Simulation summary

Within DFT-HSE06, Ba on Hf's site next to Nb on Hf's site in monoclinic HfO2 [P21/c] (charge 0, spin 1/2, about C1 symmetry, nucleus: Ba with 8 O at 2.41 to 3.27 Å, part of the defect, 4.42 Å from the atom with the most spin) (remark: this charge is never the stable one) is found to have a quadrupole coupling constant eQV_zz/h of ¹³⁷Ba of -115 MHz, an asymmetry of the EFG tensor of 0.62, a Voronoi atomic spin population ρ of 0.022 electrons, a l = 0 projected spin population in the atom's PAW sphere of 0.002 electrons, a p-projected spin magnetization within the atom's PAW sphere of 0.015 electrons and an integrated d spin density inside the atomic PAW sphere of 0.008 electrons.